Relaxed structures from a DFT study of a Si dangling bond (backed by three O) near the interface of SiO2 on Si0.75Ge0.25(110) strained to Si

They can include metastable forms and reference structures, such as a clean host or a free molecule. Learned potentials proposed many of the starting structures, and made any amorphous part.

A reaction's end (FGe24H7O74Si128), relaxed in r2SCAN:
234
Lattice="10.8886 0 0 0 11.5491 0 -0.1192 0.8476 31.2664" pbc="T T T"
Si 1.503 0.315 0.625
Si 7.951 2.159 0.639
Si 1.52 4.085 0.556
Si 7.968 6.086 0.634
Si 2.881 6.013 0.712
Si 1.501 7.889 0.663
Si 2.746 9.881 0.709
Si 6.655 0.209 0.839
Si 2.913 2.192 0.778
Si 6.698 4.131 0.837
Si 6.703 8.037 0.831
Si 8.092 9.923 0.805
Si 0.01 0.293 2.507
Si 9.505 2.194 2.463
Si 0.023 4.113 2.455
Si 9.503 6.022 2.462
Ge 0.03 7.945 2.567
Si 9.545 9.913 2.629
Si 4.046 6.039 2.736
Si 4.002 9.905 2.699
Si 5.369 0.241 2.773
Si 4.064 2.174 2.788
Ge 5.42 4.116 2.813
Ge 5.404 7.993 2.794
Si 1.245 0.264 4.542
Si 8.171 2.186 4.47
Si 1.293 4.152 4.487
Si 8.21 6.038 4.493
Si 6.795 0.282 4.615
Ge 2.623 2.192 4.641
Si 2.674 6.04 4.615
Si 1.308 7.938 4.61
Ge 2.652 9.897 4.636
Ge 8.193 9.896 4.609
Si 6.869 4.122 4.662
Si 6.833 7.94 4.671
Si 10.858 0.239 6.509
Ge 9.475 2.163 6.482
Ge -0.013 4.143 6.492
Si 4.087 6.035 6.513
Si 9.504 6.081 6.464
Si -0.019 7.973 6.55
Si 5.463 0.251 6.555
Ge 4.081 2.201 6.589
Si 5.476 4.137 6.555
Si 5.439 7.965 6.569
Si 4.087 9.892 6.562
Si 9.52 9.883 6.584
Ge 8.128 6.055 8.42
Ge 1.35 0.261 8.47
Si 6.795 0.259 8.485
Si 2.706 2.214 8.53
Si 8.13 2.183 8.466
Si 1.339 4.101 8.478
Si 6.779 4.095 8.493
Ge 2.722 6.043 8.479
Si 1.343 7.989 8.477
Si 6.753 7.999 8.523
Si 2.743 9.867 8.5
Si 8.15 9.891 8.498
Si 9.492 2.181 10.391
Si -0.01 4.08 10.405
Si 4.08 6.078 10.435
Ge 9.545 6.056 10.396
Si 0.02 8.012 10.43
Si 9.517 9.893 10.414
Si -0.032 11.813 10.435
Ge 5.409 11.809 10.439
Si 4.015 2.196 10.464
Ge 5.42 4.118 10.458
Si 5.433 7.98 10.477
Si 4.039 9.856 10.468
Si 8.135 2.187 12.319
Si 1.32 4.096 12.347
Si 2.68 2.182 12.393
Si 6.784 4.089 12.413
Ge 8.137 6.048 12.382
Ge 2.679 6.058 12.358
Si 1.31 8.013 12.407
Si 6.745 7.986 12.435
Si 2.709 9.893 12.415
Ge 8.164 9.892 12.385
Si 1.345 11.799 12.356
Si 6.779 11.828 12.394
Ge 9.523 2.212 14.249
Si 4.058 2.167 14.301
Si 0.009 4.149 14.291
Si 5.426 4.068 14.332
Ge 4.099 6.061 14.341
Si 9.529 6.06 14.307
Ge 0.015 11.775 14.344
Si 5.418 11.819 14.312
Si -0.026 7.974 14.355
Si 5.425 8.028 14.395
Si 4.031 9.914 14.386
Si 9.486 9.858 14.375
Si 1.458 4.098 16.147
Ge 8.075 6.053 16.196
Si 6.756 11.82 16.24
Si 2.775 2.165 16.257
Ge 8.2 2.185 16.264
Si 6.743 4.085 16.267
Si 2.732 6.031 16.28
Si 8.075 9.897 16.26
Si 1.351 11.845 16.332
Ge 1.308 7.968 16.365
Si 6.681 8.012 16.395
Si 2.709 9.921 16.375
Si 9.516 5.94 18.049
Si 0.178 4.188 18.053
Si 4.111 2.179 18.207
Si 9.662 2.318 18.172
Si 5.449 4.103 18.238
Si 4.036 5.977 18.228
Si 9.411 9.96 18.166
Si 5.452 11.8 18.191
Si 10.673 7.967 18.257
Si -0.04 11.803 18.253
Si 5.277 7.948 18.381
Si 4 9.981 18.378
H 3.191 2.161 19.386
O 8.631 2.754 19.386
O 8.596 5.509 19.355
O 1.027 4.328 19.475
O 6.447 11.755 19.504
O 6.388 4.1 19.604
O 3.121 5.932 19.598
O 8.528 10.104 19.558
O 0.839 11.565 19.625
O 6.089 7.71 19.817
O 3.135 10.302 19.759
Si 7.969 4.13 19.935
Si 1.902 5.297 20.438
Si 7.435 10.892 20.443
Si 0.301 7.91 20.539
Si 1.773 10.649 20.581
O 1.023 6.525 21.02
O 1.114 9.237 21.005
H 9.87 7.959 21.193
Si 6.086 8.252 21.338
O 6.647 9.772 21.305
O 8.29 4.136 21.495
O 8.111 11.959 21.456
O 2.449 4.413 21.667
O 1.944 11.486 21.944
O 4.598 8.301 21.993
O 6.945 7.278 22.326
O 4.926 3.989 22.552
O 3.156 2.044 22.714
Si 3.341 3.656 22.755
Si 8.709 4.677 22.939
Si 7.745 0.898 22.951
O 6.588 2.028 22.996
O 9.148 6.24 22.989
Si 2.009 0.987 23.168
O 0.682 1.849 23.495
O 9.964 3.86 23.501
Si 8.066 7.331 23.514
Si 6.073 3.448 23.573
Si 4.42 8.405 23.604
O 9.045 1.399 23.722
O 8.396 8.911 23.723
O 7.119 11.206 23.727
O 7.34 4.427 23.795
O 3.159 9.32 23.978
Si 10.219 2.404 24.153
O 4.129 6.915 24.204
O 5.801 8.989 24.229
O 2.925 4.091 24.271
Si 7.198 9.781 24.43
H 5.353 12.108 24.394
O 2.311 11.755 24.543
H 0.415 8.912 24.852
O 5.332 3.286 25.017
O 0.721 9.814 24.958
Si 2.289 10.209 25.018
O 7.82 6.861 25.067
O 4.881 11.608 25.065
H 4.428 0.726 25.591
Si 3.896 3.829 25.55
Si 3.627 6.728 25.736
O 10.165 2.574 25.771
O 2.019 6.968 25.832
O 7.495 10.014 26
O 10.305 7.177 26.122
O 9.097 4.909 26.346
O 4.021 5.26 26.302
Si 8.823 6.501 26.292
O 3.285 2.68 26.502
O 2.869 10.04 26.536
O 4.382 7.874 26.578
F 6.661 0.835 26.795
Si 0.826 7.048 26.921
Si 9.501 3.465 26.955
Si 6.716 10.852 27.139
Si 4.032 9.259 27.344
O 5.284 10.242 27.45
O 8.177 2.835 27.638
O 8.151 7.07 27.644
O 1.397 1.321 27.799
Si 2.674 2.293 27.944
O 0.902 5.772 27.881
O 1.06 8.311 27.882
O 10.526 3.591 28.205
O 7.515 10.777 28.534
O 9.889 12.008 28.563
O 2.22 3.653 28.701
O 9.743 9.404 28.732
O 3.78 1.501 28.823
Si 0.831 4.477 28.82
O 7.419 4.975 28.938
O 3.76 8.78 28.877
Si 7.489 3.375 28.997
Si 7.439 6.573 29
Si 0.565 12.126 28.966
O 5.96 2.876 29.092
O 5.921 7.145 29.081
Si 0.421 9.179 29.065
O 1.158 10.623 29.136
Si 8.987 10.778 29.13
Si 4.831 2.077 29.91
Si 4.75 7.952 29.866
O 8.341 2.924 30.316
O 8.324 7.014 30.297
O 0.685 1.339 30.393
O 0.586 4.873 30.369
O 0.548 8.496 30.521
O 3.822 6.919 30.702
O 8.942 10.882 30.74
O 5.547 0.909 30.768
H 3.576 10.755 30.84
O 4.007 3.042 30.915
O 5.493 8.994 30.857
H 5.604 5.013 30.989

A reaction's end (FGe24H7O74Si128), relaxed in r2SCAN:
234
Lattice="10.8886 0 0 0 11.5491 0 -0.1192 0.8476 31.2664" pbc="T T T"
Si 1.561 0.327 0.628
Si 1.459 4.088 0.588
Si 8.012 6.107 0.625
Si 1.517 7.892 0.556
Si 7.994 2.147 0.653
Si 2.857 5.99 0.704
Si 2.773 9.875 0.707
Si 8.053 9.943 0.745
Si 2.902 2.255 0.819
Si 6.765 4.138 0.825
Si 6.703 8.023 0.81
Si 6.637 0.254 0.855
Si 0.036 0.291 2.491
Si 9.531 2.19 2.473
Si 0.009 4.127 2.487
Si 9.517 6.043 2.463
Ge 0.043 7.963 2.488
Si 9.537 9.926 2.567
Si 4.039 6.038 2.722
Si 4.004 9.899 2.706
Si 5.366 0.239 2.788
Si 4.087 2.189 2.799
Ge 5.446 4.13 2.783
Ge 5.405 7.99 2.775
Si 1.26 0.265 4.532
Si 8.176 2.188 4.462
Si 1.305 4.16 4.494
Si 8.219 6.053 4.485
Si 6.806 0.282 4.614
Ge 2.633 2.199 4.64
Si 6.882 4.133 4.644
Si 2.681 6.049 4.605
Si 1.31 7.948 4.56
Ge 2.66 9.898 4.639
Ge 8.209 9.899 4.573
Si 6.838 7.948 4.653
Si -0.02 0.244 6.495
Ge 9.484 2.167 6.472
Ge -0.006 4.149 6.49
Si 5.487 4.145 6.536
Si 4.098 6.045 6.498
Si 9.515 6.089 6.453
Si -0.006 7.979 6.514
Si 5.474 0.253 6.551
Ge 4.096 2.206 6.582
Si 5.452 7.972 6.556
Si 4.098 9.896 6.559
Si 9.531 9.887 6.554
Ge 8.141 6.062 8.408
Si 1.355 7.994 8.449
Ge 1.362 0.266 8.457
Si 6.808 0.263 8.477
Si 2.719 2.22 8.52
Si 8.14 2.188 8.455
Si 1.353 4.106 8.469
Si 6.791 4.102 8.475
Ge 2.734 6.05 8.461
Si 6.767 8.005 8.509
Si 2.753 9.872 8.492
Si 8.165 9.896 8.473
Si 9.506 2.186 10.377
Si 0.004 4.085 10.394
Ge 5.434 4.124 10.441
Si 4.095 6.084 10.414
Ge 9.56 6.061 10.382
Si 0.035 8.017 10.405
Si 9.532 9.898 10.389
Si -0.017 11.819 10.422
Ge 5.422 11.813 10.43
Si 4.03 2.2 10.451
Si 5.447 7.986 10.463
Si 4.052 9.861 10.457
Si 8.151 2.19 12.304
Si 1.336 4.101 12.334
Ge 2.694 6.064 12.332
Si 1.361 11.805 12.345
Si 2.696 2.186 12.379
Si 6.801 4.092 12.394
Ge 8.153 6.053 12.367
Si 1.325 8.018 12.382
Si 6.763 7.992 12.419
Si 2.723 9.899 12.404
Ge 8.181 9.898 12.359
Si 6.794 11.832 12.382
Ge 9.534 2.216 14.237
Si 4.075 2.169 14.287
Si 0.024 4.15 14.277
Si 5.444 4.07 14.311
Ge 4.122 6.065 14.304
Si 9.547 6.063 14.29
Si -0.009 7.979 14.33
Si 9.506 9.865 14.344
Ge 0.034 11.783 14.335
Si 5.436 11.823 14.302
Si 5.446 8.034 14.381
Si 4.049 9.919 14.374
Si 1.475 4.095 16.129
Si 2.799 2.165 16.246
Si 2.746 6.031 16.228
Ge 8.091 6.054 16.177
Si 8.101 9.909 16.226
Si 6.771 11.824 16.233
Ge 8.212 2.192 16.254
Si 6.751 4.092 16.253
Ge 1.332 7.97 16.335
Si 1.37 11.849 16.327
Si 6.712 8.022 16.378
Si 2.73 9.925 16.363
Si 0.201 4.187 18.041
Si 9.535 5.938 18.025
Si 9.445 9.958 18.124
Si 4.133 2.181 18.201
Si 9.678 2.321 18.162
Si 5.451 4.118 18.226
Si 4.041 6.002 18.169
Si 10.692 7.965 18.217
Si 5.475 11.798 18.196
Si -0.014 11.81 18.259
Si 5.296 7.952 18.354
Si 4.014 9.982 18.372
O 8.616 5.514 19.334
H 3.204 2.162 19.372
O 8.636 2.761 19.365
O 1.061 4.329 19.457
O 3.074 6.04 19.501
O 8.539 10.061 19.501
O 6.477 11.737 19.505
O 6.399 4.122 19.584
O 0.865 11.586 19.635
O 6.062 7.666 19.805
O 3.139 10.281 19.75
Si 7.98 4.14 19.916
Si 1.914 5.355 20.384
Si 7.471 10.846 20.416
Si 0.273 7.918 20.506
Si 1.783 10.638 20.583
O 0.989 6.533 20.986
O 1.087 9.237 20.977
H 9.832 7.961 21.142
Si 6.105 8.211 21.324
O 6.687 9.718 21.266
O 8.186 11.872 21.44
O 8.301 4.141 21.473
O 2.562 4.544 21.606
O 4.644 8.31 22.028
O 1.971 11.42 21.976
O 6.973 7.211 22.281
O 3.104 2.101 22.443
O 5.003 3.961 22.507
Si 3.403 3.675 22.64
Si 7.771 0.818 22.924
O 6.685 2.007 22.884
Si 8.761 4.597 22.932
O 9.191 6.162 23.014
Si 2.149 0.987 23.13
O 10.012 3.711 23.42
Si 6.136 3.376 23.52
Si 8.095 7.277 23.467
Si 4.465 8.382 23.642
O 8.434 8.862 23.619
O 9.085 1.261 23.733
O 0.774 1.682 23.653
O 7.041 11.158 23.668
O 7.406 4.34 23.808
O 4.06 6.88 24.14
O 3.255 9.345 24.064
Si 10.258 2.282 24.151
O 2.977 3.998 24.178
O 5.86 8.933 24.296
Si 7.276 9.745 24.373
O 2.865 11.872 24.426
O 5.381 3.166 24.956
O 7.777 6.85 25.02
Si 2.615 10.415 25.102
O 1.004 10.272 25.184
Si 3.946 3.744 25.457
Si 3.521 6.602 25.649
O 10.128 2.544 25.759
O 1.899 6.687 25.79
H 0.615 9.692 25.841
O 7.751 10.07 25.884
O 10.232 7.164 26.079
O 4.073 5.177 26.186
O 9.022 4.882 26.299
Si 8.762 6.483 26.252
H 6.387 1.272 26.426
O 3.287 2.685 26.463
O 4.15 7.746 26.536
O 5.944 11.977 26.541
O 3.284 10.211 26.574
Si 9.456 3.452 26.917
Si 0.752 7.045 26.864
Si 6.763 10.672 27.033
O 5.758 9.475 27.333
Si 4.198 9.122 27.369
O 8.137 2.774 27.61
O 8.108 7.06 27.611
O 1.049 8.452 27.627
O 1.419 1.418 27.796
Si 2.638 2.456 27.9
O 0.695 5.97 28.057
O 10.475 3.645 28.166
O 7.585 10.997 28.378
O 2.161 3.84 28.58
O 9.944 12.096 28.57
O 9.781 9.494 28.65
H 4.103 11.841 28.666
Si 0.73 4.567 28.83
F 4.465 10.976 28.845
O 3.744 1.744 28.873
O 3.788 8.584 28.855
Si 0.472 9.238 28.925
Si 7.545 3.36 29.012
O 7.67 4.951 28.985
Si 7.497 6.544 29.007
O 1.218 10.675 29.032
Si 0.618 12.182 28.952
O 5.965 3.029 29.098
O 5.935 6.948 29.129
Si 9.011 10.862 29.063
Si 4.773 7.807 29.87
Si 4.823 2.309 29.965
O 8.349 2.814 30.319
O 8.362 7.08 30.286
O 0.758 1.357 30.391
O 0.511 4.808 30.413
O 0.652 8.506 30.353
O 3.841 6.804 30.738
O 8.889 10.894 30.67
O 5.479 1.11 30.816
O 5.512 8.891 30.822
O 3.967 3.275 30.924
H 3.648 10.747 30.881
H 5.696 5.012 30.96

A reaction's end (FGe24H7O74Si128), relaxed in HSE06:
234
Lattice="10.8886 0 0 0 11.5491 0 -0.1192 0.8476 31.2664" pbc="T T T"
Si 1.521 4.083 0.568
Si 7.966 6.088 0.647
Si 1.507 0.313 0.652
Si 7.95 2.166 0.665
Si 2.88 6.015 0.72
Si 1.504 7.891 0.682
Si 2.748 9.88 0.738
Si 2.912 2.193 0.8
Si 6.699 8.037 0.846
Si 8.08 9.928 0.816
Si 6.649 0.218 0.86
Si 6.697 4.136 0.858
Si 0.006 0.295 2.522
Si 9.505 2.197 2.481
Si 0.021 4.117 2.465
Si 9.5 6.022 2.473
Ge 0.025 7.946 2.58
Si 9.542 9.916 2.634
Si 4.042 6.039 2.745
Si 4.002 9.907 2.721
Si 5.365 0.243 2.792
Si 4.066 2.175 2.804
Ge 5.42 4.119 2.834
Ge 5.4 7.993 2.81
Si 8.17 2.187 4.48
Si 1.291 4.157 4.493
Si 8.211 6.04 4.501
Si 1.24 0.265 4.552
Si 6.795 0.285 4.626
Si 2.672 6.042 4.622
Si 1.306 7.938 4.621
Ge 8.193 9.898 4.615
Ge 2.617 2.194 4.651
Si 6.873 4.124 4.677
Si 6.834 7.939 4.682
Ge 2.649 9.899 4.654
Si 10.856 0.238 6.516
Ge 9.474 2.163 6.489
Ge -0.014 4.146 6.497
Si 4.088 6.037 6.514
Si 9.505 6.085 6.468
Si 5.464 0.252 6.563
Ge 4.083 2.203 6.594
Si 5.477 4.14 6.562
Si -0.02 7.975 6.556
Si 5.439 7.966 6.575
Si 4.091 9.893 6.572
Si 9.52 9.883 6.589
Ge 8.126 6.058 8.42
Ge 1.352 0.261 8.473
Si 6.796 0.26 8.488
Si 2.706 2.217 8.532
Si 8.128 2.184 8.47
Si 1.34 4.101 8.48
Si 6.779 4.096 8.496
Ge 2.722 6.046 8.479
Si 1.344 7.993 8.478
Si 6.752 8.002 8.526
Si 2.745 9.867 8.504
Si 8.149 9.893 8.499
Si 9.492 2.182 10.389
Si -0.009 4.079 10.403
Si 4.081 6.083 10.433
Ge 9.549 6.058 10.392
Si 0.022 8.017 10.427
Si 9.517 9.895 10.41
Si -0.033 11.815 10.433
Ge 5.407 11.81 10.439
Si 4.013 2.197 10.463
Ge 5.418 4.12 10.458
Si 5.433 7.983 10.478
Si 4.04 9.855 10.469
Si 8.135 2.188 12.312
Si 1.321 4.097 12.341
Si 1.347 11.798 12.348
Si 2.677 2.182 12.386
Si 6.786 4.089 12.407
Ge 8.137 6.05 12.376
Ge 2.677 6.062 12.352
Si 1.31 8.018 12.4
Si 6.745 7.988 12.433
Si 2.709 9.895 12.411
Ge 8.165 9.894 12.38
Si 6.78 11.831 12.391
Ge 9.527 2.214 14.238
Si 4.058 2.167 14.288
Si 5.425 4.067 14.318
Si 0.012 4.152 14.283
Ge 4.102 6.064 14.332
Si 9.534 6.063 14.296
Si -0.024 7.977 14.345
Ge 0.017 11.774 14.334
Si 5.418 11.821 14.304
Si 5.426 8.033 14.389
Si 4.032 9.917 14.378
Si 9.486 9.857 14.368
Si 1.465 4.099 16.132
Si 2.78 2.167 16.241
Si 6.746 4.085 16.243
Ge 8.072 6.057 16.177
Si 8.073 9.899 16.248
Si 6.756 11.82 16.228
Ge 8.2 2.186 16.251
Si 2.734 6.033 16.271
Si 1.359 11.848 16.315
Ge 1.308 7.969 16.355
Si 6.679 8.016 16.389
Si 2.71 9.922 16.362
Si 0.184 4.192 18.036
Si 9.517 5.939 18.026
Si 9.411 9.969 18.149
Si 4.119 2.18 18.184
Si 9.67 2.323 18.152
Si 5.458 4.099 18.21
Si 4.043 5.971 18.212
Si 10.662 7.97 18.239
Si -0.035 11.809 18.229
Si 5.451 11.796 18.177
Si 5.271 7.948 18.374
Si 3.995 9.983 18.365
O 8.602 5.502 19.33
H 3.202 2.17 19.361
O 8.651 2.754 19.373
O 1.028 4.335 19.456
O 8.537 10.126 19.541
O 6.439 11.744 19.491
O 6.401 4.09 19.568
O 3.137 5.906 19.582
O 0.841 11.576 19.599
O 3.128 10.311 19.741
O 6.076 7.711 19.81
Si 7.978 4.126 19.911
Si 1.907 5.297 20.42
Si 7.435 10.894 20.428
Si 0.302 7.912 20.515
Si 1.765 10.657 20.558
O 1.042 6.537 20.985
O 1.104 9.245 20.968
H 9.88 7.948 21.185
Si 6.095 8.249 21.33
O 6.66 9.763 21.282
O 8.098 11.962 21.446
O 8.285 4.139 21.472
O 2.436 4.422 21.661
O 1.916 11.483 21.927
O 4.614 8.299 21.997
O 6.956 7.28 22.317
O 4.902 3.962 22.538
O 3.107 2.045 22.686
Si 3.317 3.649 22.743
Si 7.728 0.883 22.944
Si 8.688 4.665 22.921
O 6.577 2.017 22.995
O 9.14 6.222 22.983
Si 1.978 0.979 23.153
O 0.647 1.823 23.504
O 9.925 3.829 23.493
Si 8.07 7.321 23.512
Si 6.053 3.436 23.558
Si 4.432 8.4 23.605
O 9.019 1.368 23.736
O 8.405 8.898 23.718
O 7.095 11.18 23.694
O 7.311 4.427 23.762
O 3.185 9.332 23.972
Si 10.187 2.382 24.158
O 4.111 6.92 24.204
O 5.818 8.962 24.235
O 2.913 4.078 24.262
Si 7.207 9.769 24.418
H 5.343 12.046 24.362
O 2.314 11.755 24.523
H 0.467 8.899 24.823
O 5.318 3.283 25.003
O 0.752 9.802 24.95
Si 2.315 10.215 25.012
O 7.834 6.855 25.066
O 4.875 11.603 25.071
Si 3.885 3.825 25.539
H 4.46 0.759 25.572
Si 3.614 6.725 25.735
O 10.135 2.569 25.772
O 2.009 6.961 25.847
O 7.516 10.027 25.977
O 10.303 7.162 26.15
O 4.012 5.255 26.284
Si 8.819 6.493 26.303
O 9.081 4.903 26.354
O 3.281 2.683 26.502
O 2.891 10.04 26.528
O 4.373 7.861 26.581
F 6.667 0.83 26.785
Si 0.825 7.051 26.942
Si 9.495 3.464 26.964
Si 6.734 10.849 27.123
Si 4.048 9.254 27.338
O 5.314 10.218 27.433
O 8.185 2.838 27.674
O 8.139 7.061 27.65
O 1.413 1.321 27.829
O 0.911 5.791 27.918
O 1.057 8.322 27.892
Si 2.684 2.303 27.95
O 10.54 3.604 28.192
O 7.538 10.779 28.511
O 9.908 12.007 28.588
O 2.227 3.663 28.697
O 3.799 1.526 28.826
Si 0.838 4.481 28.828
O 9.754 9.409 28.761
O 3.783 8.789 28.875
Si 7.499 3.383 29.03
O 7.425 4.978 28.965
Si 7.437 6.574 29.015
Si 0.581 12.123 28.991
O 5.973 2.888 29.131
O 5.921 7.139 29.099
Si 0.431 9.184 29.083
Si 8.993 10.782 29.14
O 1.17 10.623 29.156
Si 4.833 2.091 29.931
Si 4.753 7.955 29.874
O 8.348 2.938 30.349
O 8.318 7.018 30.313
O 0.698 1.328 30.42
O 0.596 4.855 30.381
O 0.564 8.502 30.535
O 3.813 6.933 30.708
O 8.91 10.889 30.744
O 5.539 0.924 30.794
O 3.996 3.046 30.93
O 5.496 8.987 30.871
H 3.581 10.755 30.872
H 5.6 5.013 31.014

A reaction's end (FGe24H7O74Si128), relaxed in HSE06:
234
Lattice="10.8886 0 0 0 11.5491 0 -0.1192 0.8476 31.2664" pbc="T T T"
Si 1.463 4.088 0.593
Si 8.009 6.111 0.634
Si 1.518 7.892 0.579
Si 1.562 0.323 0.659
Si 7.993 2.153 0.679
Si 2.859 5.992 0.711
Si 2.773 9.873 0.737
Si 2.901 2.252 0.836
Si 6.764 4.143 0.842
Si 6.696 8.023 0.819
Si 8.039 9.948 0.759
Si 6.63 0.262 0.873
Si 0.029 0.293 2.508
Si 9.531 2.193 2.492
Si 0.007 4.13 2.49
Si 9.512 6.043 2.472
Ge 0.039 7.963 2.504
Si 9.533 9.928 2.573
Si 4.036 6.038 2.73
Si 4.003 9.9 2.728
Si 5.359 0.242 2.802
Si 4.088 2.192 2.812
Ge 5.447 4.134 2.802
Ge 5.402 7.99 2.788
Si 1.254 0.266 4.542
Si 8.174 2.189 4.472
Si 1.301 4.165 4.496
Si 8.22 6.054 4.492
Si 6.805 0.285 4.621
Ge 2.627 2.201 4.648
Si 2.679 6.05 4.61
Si 1.308 7.947 4.572
Ge 8.207 9.901 4.579
Si 6.886 4.135 4.658
Si 6.839 7.947 4.662
Ge 2.657 9.9 4.656
Si -0.022 0.243 6.502
Ge 9.483 2.167 6.478
Si 5.487 4.148 6.542
Ge -0.007 4.151 6.492
Si 4.099 6.046 6.498
Si 9.515 6.093 6.455
Si -0.007 7.981 6.521
Si 5.475 0.254 6.556
Ge 4.097 2.208 6.586
Si 5.451 7.973 6.561
Si 4.102 9.896 6.568
Si 9.53 9.887 6.559
Ge 8.139 6.064 8.407
Si 1.355 7.998 8.449
Ge 1.364 0.266 8.459
Si 6.81 0.264 8.478
Si 2.719 2.222 8.521
Si 8.138 2.189 8.457
Si 1.353 4.107 8.469
Si 6.791 4.102 8.476
Ge 2.734 6.052 8.46
Si 6.766 8.008 8.51
Si 2.756 9.872 8.495
Si 8.164 9.897 8.474
Si 4.028 2.201 10.45
Si 9.506 2.186 10.374
Si 0.005 4.083 10.391
Ge 5.433 4.125 10.439
Si 4.096 6.088 10.41
Ge 9.564 6.063 10.377
Si 0.036 8.022 10.402
Si 9.532 9.9 10.384
Si -0.019 11.82 10.419
Ge 5.42 11.813 10.427
Si 5.448 7.988 10.462
Si 4.052 9.859 10.457
Si 8.151 2.191 12.296
Si 1.337 4.1 12.326
Ge 2.692 6.067 12.326
Si 1.362 11.804 12.335
Si 2.693 2.186 12.372
Si 6.803 4.092 12.388
Ge 8.154 6.054 12.36
Si 1.324 8.023 12.376
Si 6.763 7.994 12.415
Si 2.724 9.9 12.399
Ge 8.182 9.899 12.354
Si 6.795 11.834 12.378
Ge 9.54 2.216 14.223
Si 4.076 2.169 14.272
Si 5.442 4.069 14.297
Si 0.027 4.152 14.266
Ge 4.125 6.067 14.295
Si 9.552 6.065 14.279
Si -0.007 7.981 14.321
Si 9.507 9.863 14.339
Ge 0.036 11.78 14.324
Si 5.436 11.824 14.292
Si 5.446 8.038 14.372
Si 4.05 9.921 14.364
Si 1.483 4.095 16.112
Si 2.804 2.166 16.229
Ge 8.214 2.192 16.237
Si 6.755 4.09 16.228
Si 2.749 6.032 16.22
Ge 8.087 6.057 16.158
Si 8.099 9.909 16.216
Si 6.772 11.823 16.219
Ge 1.331 7.971 16.326
Si 2.731 9.925 16.349
Si 1.379 11.85 16.308
Si 6.709 8.026 16.368
Si 0.206 4.191 18.019
Si 9.535 5.935 18.004
Si 9.688 2.323 18.138
Si 9.445 9.967 18.11
Si 4.142 2.181 18.177
Si 5.463 4.112 18.197
Si 4.051 5.993 18.156
Si 10.681 7.966 18.202
Si -0.006 11.813 18.232
Si 5.476 11.794 18.179
Si 5.293 7.952 18.343
Si 4.012 9.983 18.357
H 3.217 2.17 19.347
O 8.657 2.756 19.347
O 8.625 5.502 19.312
O 1.061 4.335 19.433
O 6.415 4.108 19.547
O 3.097 6.007 19.491
O 8.555 10.093 19.491
O 6.469 11.726 19.489
O 0.869 11.592 19.607
O 3.139 10.295 19.731
O 6.064 7.672 19.788
Si 7.991 4.129 19.892
Si 1.92 5.348 20.365
Si 7.471 10.853 20.404
Si 0.281 7.918 20.486
Si 1.78 10.646 20.558
O 1.091 9.242 20.939
O 1.01 6.541 20.953
H 9.851 7.955 21.14
O 6.702 9.711 21.243
Si 6.12 8.207 21.309
O 8.3 4.132 21.45
O 8.162 11.885 21.437
O 2.541 4.534 21.596
O 4.663 8.299 22.015
O 1.944 11.422 21.955
O 6.99 7.213 22.265
O 3.058 2.096 22.442
O 4.974 3.931 22.492
Si 3.374 3.664 22.634
Si 7.748 0.806 22.926
O 6.661 1.991 22.904
Si 8.739 4.584 22.913
O 9.182 6.143 23.002
Si 2.11 0.977 23.12
O 9.974 3.689 23.419
Si 6.108 3.369 23.512
Si 8.101 7.265 23.461
Si 4.48 8.375 23.625
O 8.445 8.847 23.617
O 7.03 11.13 23.65
O 9.056 1.243 23.746
O 0.736 1.663 23.65
O 7.373 4.343 23.772
O 3.288 9.361 24.032
O 4.046 6.887 24.132
Si 10.225 2.267 24.155
O 2.958 4 24.168
O 5.879 8.901 24.282
Si 7.283 9.726 24.361
O 2.824 11.859 24.412
O 5.359 3.184 24.95
O 7.793 6.84 25.015
Si 2.614 10.394 25.079
O 1.014 10.189 25.164
Si 3.924 3.754 25.447
Si 3.522 6.619 25.645
O 10.104 2.537 25.762
O 1.906 6.728 25.804
H 0.656 9.688 25.896
O 7.752 10.062 25.869
O 10.234 7.135 26.101
O 4.051 5.185 26.174
O 8.998 4.869 26.305
Si 8.759 6.47 26.259
H 6.448 1.303 26.507
O 3.261 2.699 26.455
O 4.187 7.751 26.52
O 3.283 10.193 26.55
O 5.997 12.007 26.527
Si 9.454 3.451 26.926
Si 0.755 7.052 26.88
Si 6.782 10.686 27.017
O 5.758 9.513 27.33
Si 4.21 9.125 27.356
O 8.15 2.776 27.646
O 8.101 7.048 27.615
O 1.022 8.46 27.648
O 1.44 1.41 27.833
Si 2.649 2.461 27.904
O 0.732 5.975 28.069
O 10.492 3.662 28.152
O 7.609 11.007 28.356
O 2.171 3.837 28.59
O 9.96 12.097 28.597
O 9.776 9.499 28.692
H 4.091 11.856 28.665
Si 0.746 4.571 28.833
O 3.809 8.572 28.837
F 4.392 10.974 28.841
O 3.783 1.768 28.854
Si 7.564 3.369 29.046
O 7.69 4.956 29.013
Si 7.503 6.545 29.02
Si 0.464 9.238 28.954
Si 0.631 12.176 28.983
O 5.986 3.046 29.138
O 5.942 6.941 29.145
O 1.217 10.669 29.059
Si 9.012 10.873 29.078
Si 4.778 7.804 29.872
Si 4.833 2.318 29.978
O 8.36 7.085 30.299
O 0.768 1.343 30.422
O 8.363 2.827 30.353
O 0.527 4.805 30.415
O 0.654 8.51 30.38
O 3.834 6.816 30.741
O 8.852 10.914 30.677
O 5.483 1.118 30.827
O 5.511 8.884 30.829
O 3.958 3.262 30.936
H 3.649 10.75 30.916
H 5.687 5.01 30.983
